At the r²SCAN+rVV10 level, the reaction O-ZnEt* + O3 → O-Zn(CH2CH2-OOOH)* (oxidant's insertion; following O-H* + ZnEt2 → O-ZnEt* + C2H6; the grafted Zn is bonded to one O and one OH of the surface) on wurtzite-phase ZnO(0001) ALD starting surface with 5.6 bridging hydroxyls (OH) per nm² (in-plane supercell area 1.08 nm²) (remark: the polar slab has an unscreened field) shows a r(C-O), bond formed, in the product geometry of 1.46 Å and a r(H-O), bond formed, in the product geometry of 0.97 Å.

At the LDA on r²SCAN+rVV10 geometries level, a wurtzite AlN(0001) thin-film capacitor with its top and bottom Cu(111) electrodes shorted together (tFE = 8 cation layers, Cu (FCC) strained to match the FE, single domain, abrupt metal/FE interfaces) (remark: not checked against measurements) shows an out-of-plane electric field Ez inside the film (negative if antiparallel to P) of -2.4 MV/cm.

At the transition-state theory with Eckart tunneling on ωB97M-V//ωB97X-D3(BJ) level, the O-atom transfer RuO4(g) + CO(g) → RuO3(g) + CO2(g) (remark: this method missed its lab check on rates; spin-contaminated; a far lower saddle may exist) shows a log10 of the per-collision reaction probability at 100 °C in the high-pressure limit of -18.2, a log10 of the per-collision reaction probability at 200 °C in the high-pressure limit of -15.0, a log10 of the per-collision reaction probability at 300 °C in the high-pressure limit of -12.8 and a log10 of the per-collision reaction probability at 400 °C in the high-pressure limit of -11.3.

At the transition-state theory on r²SCAN+rVV10 level, tricarbonyl(1,3-cyclohexadiene)ruthenium adsorbed on clean C54-TiSi2(001) (surface cell area 1.57 nm², p = 10 Pa) (remark: not checked against measurements; includes a rearrangement of the surface; the adsorbed molecule has a nearly broken bond; the slab has a lower form) shows a log10(θ) at adsorption-desorption equilibrium for the intact molecule, 250 °C, reactions ignored of 0.0.

According to r²SCAN+rVV10, the reaction Si-C + NH3 → Si-NH2 + H-C of one molecule with one Si-C bond in amorphous silicon oxycarbide with 9% C and no H (modelled as Si42C10O64) (at one 1.96 Å bond picked for a low product, with the attacked Si bonded to 3 O and 1 C, and the leaving C to 4 Si at angles of 105°, 106° and 127° to the bond, in the product) (remark: the glass is a bond-switching model) has a Bader charge on Si at the site of attack of 3.22 e, a Bader charge on the leaving C atom of -2.07 e, a net Bader charge on the reacting molecule's N of -1.70 e and a net Bader charge on the transferring H of 0.06 e.

At the r²SCAN-D4//ωB97X-D3(BJ) level, the gas-phase dissociative electron attachment e⁻ + CH2=CHCN → C2H3 + CN⁻ (parent molecule: acrylonitrile) (remark: not checked against measurements) shows a thermodynamic threshold energy at 0 K of 1.72 eV.

At the r2SCAN meta-GGA level, an In atom (bonded to 4 O; to 5 O without the defect; 2.74 Å from the defect) at an O vacancy holding two H (charge +2; as one H on metal and a hydroxyl; the missing O was bonded to 2 In, 1 Ga and 1 Zn; nearest metals Ga at 1.9 Å, Zn at 2.4 Å, In at 2.7 Å, In at 3.0 Å and In at 3.7 Å) in a-InGaZnO (In:Ga:Zn = 3:2:1) (remark: not checked against measurements; a learned potential made the glass; without the cell's charged background, about 0.2 eV higher per unit of positive charge; with the core hole its sign may differ) shows an initial-state ΔBE(In 1s) vs. the In mean in the defect-free film of 0.67 eV and an initial-state contribution to the In 1s binding energy shift, referenced to the same atom with no defect present of 0.32 eV.

According to DFT (PBEsol), polar Pca2₁ ZrO2 containing Ga on 6.25% of cation sites together with compensating O-site vacancies on 1.56% of O sites ((111) film, +1% biaxial strain, Zr30Ga2O63 SQS cell, single domain, axis 1 = long axis, axis 3 ∥ P (fluorite reference)) (remark: not checked against measurements) has an elastic constant C44 of 66 GPa, an elastic constant C55 of 55 GPa and an elastic constant C66 of 92 GPa.

According to rev-vdW-DF2, the reaction Si(CH3)(N(C(CH3)(NCH3))(CH3))* → Me-amd* + SiCH3* on Ru(0001) (Me-amd: N,N'-dimethylacetamidinate) (remark: not checked against measurements) has an energy of reaction with all species adsorbed separately of -0.20 eV.

At the HSE06 ΔSCF on r²SCAN geometries level, a Ga atom (with a share of the trapped electrons; neighbours O at 1.86, 1.87 and 1.93 Å; nearest metal Ga at 2.39 Å; 2.81 Å from the defect) at interstitial H (charge -1; as a hydroxyl; nearest metals Ga at 2.5 Å, Ga at 2.5 Å, Ga at 2.8 Å, Ga at 3.0 Å and Ga at 3.0 Å) in Ga2O3 (amorphous) (remark: not checked against measurements; a learned potential made the glass; metals trap two of the electrons, and in HSE06 such forms are almost never as stable as charge +1; includes a lasting rearrangement of the glass; without the cell's charged background, about 0.2 eV higher per unit of positive charge) shows a XPS chemical shift ΔEb of the Ga 2p level relative to its mean in the defect-free film of -0.70 eV.

At the r²SCAN+rVV10//rev-vdW-DF2 level, CHC on Al3Sc(111) with mixed Al/Sc termination (slab cell with a surface area of 1.16 nm²) (remark: not checked against measurements; the surface itself rearranges; lies above a mixture of thinner and denser layers in rev-vdW-DF2) shows an average formation energy per adsorbate at a coverage of 5.2 nm⁻², relative to gas-phase CH4 and H2 of 3.43 eV and an average formation energy per adsorbate at a coverage of 8.6 nm⁻², relative to gas-phase CH4 and H2 of 3.81 eV.

At the transition-state theory on r²SCAN+rVV10 level, tricarbonyl(2,3-dimethylbutadiene)ruthenium adsorbed on amorphous HfO2 with 6.7 OH per nm² (1.19 nm² cell, gas at 10 Pa) (remark: not checked against measurements; one patch of a glass that a learned potential made) shows a log10(θ) at adsorption-desorption equilibrium for the intact molecule, 250 °C, reactions ignored of -4.8.

According to r2SCAN meta-GGA, F at a vacancy trap site in cubic Rh (Fm-3m, cubic) (F adjacent to 9 Rh) (remark: not checked against measurements) has an Eb of interstitial F to the vacancy (no ZPE, Eb > 0 for attraction) of 3.26 eV and an interstitial F–vacancy binding energy including zero-point energy (positive = attractive) of 3.32 eV.

According to rev-vdW-DF2, S substituting for Cu at the coincidence interface of Al-terminated θ-CuAl2(001) with two sheets of graphene (1 solute per 1.08 nm², 3:20 surface-cell coincidence, twist 15°, graphene strain 3.5% and -0.4%) (remark: the same calculation in r2SCAN missed its lab check; an idealized interface, with no sites tried inside the graphene) has an effect of solute on work of separation, per solute atom, Rice-Wang (positive = cohesion-enhancing, negative = embrittling), CuAl2-side fracture surface carrying the solute of -0.23 eV.

According to HSE06-D3(BJ)//r²SCAN+rVV10, the reaction N-H* + HfCp2Cl2 → N-Hf(C5H5)Cl2* + CpH (HfCp2Cl2 = dichlorobis(cyclopentadienyl)hafnium) on amorphous Si3N4 surface with 4.3 NH2 nm⁻² and 4.3 NH nm⁻² (in-plane cell area 1.16 nm²) (remark: r2SCAN+rVV10 missed its lab check on barriers; a higher saddle may lie on the way; its edge-sharing tetrahedra may be unusually reactive; one patch of a glass that a learned potential made; the slab has a lower form) has a transition-state energy referenced to the reactants at infinite separation of 0.62 eV.

According to r²SCAN with HSE06 band edges, an antimony-for-carbon substitution (Sb_C) in 3C-SiC (remark: a further charge may be stable; this method missed its lab check) has a highest stable charge q of 1 e and a lowest stable charge state of 0.00 e.

At the r2SCAN meta-GGA level, an O vacancy occupied by two H in amorphous Ga-Zn oxide with Ga:Zn = 5:1 (mean value over the sites) (remark: a learned potential made the glass; not checked against measurements; the RPA puts such levels lower in energy) shows a (+2/0) defect level below the bottom of the conduction band of -0.11 eV and an Ec − E(+2/0), both charge states taken after any downhill hop of 0.02 eV.

According to TASK, N-decorated O vacancy near the interface of amorphous SiO2 on amorphous InGaZnO4 (interface model 2) (5.7 Å into the a-SiO2 from interface 1) (remark: one site in one model; shallow levels aren't counted) has an energetically favored charge state with the Fermi level at the top of the valence band of amorphous InGaZnO4 of 0.00 e and a stable charge state with the Fermi level at the conduction band minimum of a-InGaZnO4 of -1 e.

At the PBE0-D3(BJ)/SMD//B3LYP-D4 level, the reaction of H3O⁺(aq) with the SiCN model cluster Si(NH2)3-N(CH3)SiH3 that hydrolyzes the Si–N bond (associative attack at 1 molar etchant, with 3 more water molecules included explicitly) (remark: this method missed its lab check) shows a Gibbs energy of the seventh transition state relative to the separated reactants (Si-N breaks, 25 °C) of -53.0 kJ/mol and a relative Gibbs energy of the post-reaction complex (25 °C, separated reactants as zero) of -137.8 kJ/mol.

At the rev-vdW-DF2 level, N2 on Ni(111) shows a shortest interfacial N–Ni bond, adsorbate N to surface Ni of 1.80 Å and a N–N bond length in the adsorbate of 1.12 Å.

According to HSE06 hybrid DFT, an iron-for-titanium substitution (Fe_Ti) in tetragonal TiBaO3 (P4mm, tetragonal) (μi = μi(pure element) for every species) (remark: the perfect host is probably unstable at 0 K; a hybrid suits this metal reservoir poorly; not checked against measurements) has a ΔHf (EF = E_VBM + Eg/2) of 5.29 eV, a most stable charge state with the Fermi level at midgap of -1 e, a defect formation energy of the +2 charge state for EF at the valence band edge of 5.38 eV, a defect formation energy of the +1 charge state for EF at the valence band edge of 5.79 eV, a defect formation energy of the -1 charge state for EF at the valence band edge of 6.98 eV and a defect formation energy of the -2 charge state for EF at the valence band edge of 9.49 eV.

According to scalar-relativistic ωB97M-V, an isolated pair of neutral O and Ti atoms (lowest electronic state found, relative to the separate atoms) (remark: not checked against measurements) has an interaction energy at a separation of 0.125 Å of 8874.1 eV, an interaction energy at a separation of 0.15 Å of 6500.9 eV, an interaction energy at a separation of 0.2 Å of 3767.8 eV, an interaction energy at a separation of 0.25 Å of 2344.3 eV, an interaction energy at a separation of 0.3 Å of 1551.3 eV and an interaction energy at a separation of 0.35 Å of 1083.5 eV.

At the r²SCAN+rVV10 level, wurtzite AlN alloyed with Mg and Hf at 25% and 25% of the cation sites, respectively (stress-free, Al24Mg12Hf12N48 SQS supercell, one configuration) shows an average QTAIM atomic charge of Al of 2.49 e, an average QTAIM atomic charge of Mg of 1.70 e, an average QTAIM atomic charge of Hf of 2.32 e and an average QTAIM atomic charge of N of -2.25 e.

According to rev-vdW-DF2 on r²SCAN+rVV10 geometries, one chromium atom on an unsupported 1H-phase WS2 monolayer with one sulfur vacancy on the upper side (remark: not checked against measurements; assumes that the spin changes freely) has an energy barrier for penetration through the sheet from above, measured from the landing site of 3.74 eV and a bottom-to-top penetration barrier (Eb) from the as-landed adsorbed state of 2.41 eV.

According to r²SCAN-D4//ωB97X-D3(BJ), the gas-phase EI fragmentation pathway GeCl2I2 + e⁻ → GeClI2 + Cl⁺ + 2e⁻ (remark: not checked against measurements) has a thermodynamic threshold energy at 0 K of 16.50 eV.

According to CCSD(T)//ωB97X-D3(BJ), the gas-phase EI fragmentation CuCl(OH2) + e⁻ → [Cu(OH2)]⁺ + Cl + 2e⁻ (remark: not checked against measurements) has a thermodynamic threshold energy at 0 K of 10.96 eV.

According to PBE0-D3(BJ)//ωB97X-D3(BJ), the gas-phase dissociative ionization e⁻ + nPr → C2H5⁺ + CH2 + 2 e⁻ (parent molecule: propyl radical) (remark: not checked against measurements) has a thermodynamic threshold energy at 0 K of 12.31 eV.

At the harmonic transition-state theory on RPBE//rev-vdW-DF2 level, the reaction Pt(MeCp)(CH3)3* → Pt(CH3)3* + (MeCp)* on Si-terminated PtSi(011) (axes b < a < c) (remark: further bonds break past the saddle) shows a log10 of the forward rate coefficient in s⁻¹ at 200 °C of 2.8, a log10 of the forward rate coefficient in s⁻¹ at 300 °C of 4.4, a log10 of the forward rate coefficient in s⁻¹ at 400 °C of 5.5, a 300 °C reverse rate constant per site at unit coverages, log10(k/s⁻¹) of -9.4 and a base-10 logarithm of the reactive sticking coefficient at 300 °C of -15.0.

According to LAK on r²SCAN geometries, an O atom (bonded to 1 Ga and 2 Zn; 3.39 Å from the defect) at an O vacancy holding two H (charge 0; as two H on metals; the missing O was bonded to 3 Ga; nearest metals Ga at 1.6 Å, Ga at 2.2 Å, Ga at 3.1 Å, Zn at 3.2 Å and Ga at 3.3 Å) in amorphous Ga-Zn oxide (Ga:Zn = 2:1) (remark: such values missed their lab check; a learned potential made the glass) has a nuclear quadrupole coupling constant C_Q of ¹⁷O of 2.67 MHz.

At the HSE06 hybrid DFT level, Na migration by the interstitial mechanism in wurtzite AlN (P63mc) (path: the lowest for long-range travel within one plane, charge +1) (remark: depends on the cell's size; not checked against measurements) shows an activation energy for migration of 1.42 eV, an activation volume for migration (positive when the barrier increases with pressure) of 4.2 Å3, a dE_m/dε for in-plane biaxial strain, (001) plane (ε > 0 in tension) of 106 meV/%, a lower limit over orientations of the slope of hopping barrier versus tensile strain, uniaxial loading along [100] of 37 meV/% and a highest change in migration barrier per unit tensile strain over all orientations, uniaxial stress along [100] of 39 meV/%.

According to PBE0-D3(BJ)//ωB97X-D3(BJ), gaseous CH2NH2 (name: aminomethyl radical) has an adiabatic IE of 6.39 eV.

At the r²SCAN+rVV10 level, the reaction PH2(tBu) → C4H10P* + H* (by P-H scission, with the H going to the surface's O; PH2(tBu) = (tert-butyl)phosphine) on amorphous Al2O3 with 7.2 OH per nm² (1.11 nm² cell) (remark: this method missed its lab check on barriers; a lower path may exist; one patch of a glass that a learned potential made; the slab has a lower form) shows a reaction barrier from the adsorbed state of 1.76 eV and a transition-state energy referenced to the reactants at infinite separation of 0.82 eV.